DFT results

Compound	Space group	Case	Theory	Result
GaGeO$_{3}$	P-31m	N$_{O}$ center	the study of a defect (r2SCAN, against HSE06's band edges)	ΔH$_{f}$ of the defect at E$_{F}$ = E$_{VBM}$ + E$_{g}$/2 in its most favorable growth limit 2.81 eV
CuHf$_{23}$N$_{12}$	Pmm2	-	r²SCAN	formation enthalpy -1.25 eV/atom